Simulation summary

perovskite SnCdO₃ by an optimally tuned hybrid (PBE-based, with a spin-orbit correction) -> theoretical excess of the least direct gap over the band gap, by the optimally tuned hybrid 0.00 eV